Simulation summary

[transition-state theory on ωB97M-V//r2SCAN+rVV10] methylated amorphous SiO2 (a model of SiOCH), with 2.8 Si-CH3 and 1.4 OH per nm², tetrakis(dimethylamido)molybdenum adsorbed, 1.45 nm² cell, gas at 10 Pa (remark: not checked against measurements; one patch of a glass that a learned potential made; the slab may have a lower form): log10 of the equilibrium fractional coverage by the intact molecule, ignoring reactions (250 °C) = -6.3